{"formula": "Ir1 La3 Pt2 Sn3", "sg": "P6̄2m", "xc": "r2SCAN", "nearest neighbours (Ir–Sn) [Å]": 2.80, "nearest neighbours (Pt–Sn) [Å]": 2.96, "nearest neighbours (La–Pt) [Å]": 3.12}
{"formula": "LaSc3S6", "sg": "P21/m", "xc": "r2SCAN", "nearest neighbours (Sc–S) [Å]": 2.51, "nearest neighbours (La–S) [Å]": 2.91}
{"formula": "Fe1 Ge2 Sc1", "sg": "Pbam", "xc": "r2SCAN", "nearest neighbours (Fe–Ge) [Å]": 2.44, "nearest neighbours (Ge–Ge) [Å]": 2.50, "nearest neighbours (Sc–Ge) [Å]": 2.73}
{"formula": "Rh2IrPt", "sg": "P4/mmm", "xc": "r2SCAN", "nearest neighbours (Rh–Ir) [Å]": 2.67, "nearest neighbours (Pt–Pt) [Å]": 2.71}
{"formula": "Ni2 O8 Pd3", "sg": "C2/m", "xc": "r2SCAN+U", "nearest neighbours (Ni–O) [Å]": 1.94, "nearest neighbours (Pd–O) [Å]": 1.97}
{"formula": "Na5 Sr3", "sg": "P4/mmm", "xc": "r2SCAN", "nearest neighbours (Na–Na) [Å]": 3.63, "nearest neighbours (Na–Sr) [Å]": 3.99, "nearest neighbours (Sr–Sr) [Å]": 4.29}
{"formula": "Ag1 Hf1 Ta1", "sg": "P4/nmm", "xc": "r2SCAN", "nearest neighbours (Ag–Ag) [Å]": 2.84, "nearest neighbours (Ta–Ta) [Å]": 2.84, "nearest neighbours (Hf–Ag) [Å]": 2.91}
{"formula": "Al8 Cu1 Sc2", "sg": "P4/mmm", "xc": "r2SCAN", "nearest neighbours (Cu–Al) [Å]": 2.48, "nearest neighbours (Al–Al) [Å]": 2.76, "nearest neighbours (Sc–Al) [Å]": 2.88}
{"formula": "Nb2 P1 Rb1 S10", "sg": "Pc", "xc": "r2SCAN", "nearest neighbours (P–S) [Å]": 1.97, "nearest neighbours (S–S) [Å]": 2.02, "nearest neighbours (Nb–S) [Å]": 2.47, "nearest neighbours (Rb–S) [Å]": 3.45}
{"formula": "TiPd15Sn4", "sg": "P4/mmm", "xc": "r2SCAN", "nearest neighbours (Pd–Pd) [Å]": 2.73, "nearest neighbours (Ti–Pd) [Å]": 2.73, "nearest neighbours (Pd–Sn) [Å]": 2.81}
{"formula": "K2 Mn1 Po2", "sg": "Ibam", "xc": "r2SCAN+rVV10", "nearest neighbours (Mn–Po) [Å]": 2.82, "nearest neighbours (K–Po) [Å]": 3.58}
{"formula": "Ni2 Sn1 Y5", "sg": "I4/mcm", "xc": "r2SCAN", "nearest neighbours (Ni–Ni) [Å]": 2.77, "nearest neighbours (Y–Ni) [Å]": 2.87, "nearest neighbours (Y–Sn) [Å]": 3.27}
{"formula": "Hf1 Mo4 Nb1", "sg": "Cmmm", "xc": "r2SCAN", "nearest neighbours (Mo–Mo) [Å]": 2.69, "nearest neighbours (Hf–Mo) [Å]": 2.84, "nearest neighbours (Nb–Mo) [Å]": 2.84}
{"formula": "Mg1 O6 Pa2", "sg": "Pnnm", "xc": "r2SCAN", "nearest neighbours (Mg–O) [Å]": 2.06, "nearest neighbours (Pa–O) [Å]": 2.16}
{"formula": "LiAuCm₄O₈", "sg": "Cmmm", "xc": "r2SCAN", "nearest neighbours (Li–O) [Å]": 1.99, "nearest neighbours (Au–O) [Å]": 2.00, "nearest neighbours (Cm–O) [Å]": 2.33}
{"formula": "YPuCl6", "sg": "C2", "xc": "r2SCAN+rVV10", "nearest neighbours (Y–Cl) [Å]": 2.63, "nearest neighbours (Pu–Cl) [Å]": 2.72}